Computed values

Calculations on AuC2N3 (Cmcm) with HSE06+D3 yield a volume of 15.2 Å³ per atom.
With DFT (r2SCAN), we obtain for Al2 As1 Ga1 P2 (P3m1, trigonal) (P = 0.5 GPa) a volume of 21.1 Å³ per atom.
With MACE-MPA-0 (machine-learned potential), we obtain for Al2 Ga3 P3 Sb2 (Imm2, orthorhombic) a volume of 23.9 Å³ per atom.
With PET-OMAD-S (machine-learned potential), we obtain for Br3 Cl3 Li5 Na1 (P1, triclinic) a volume of 23.6 Å³ per atom.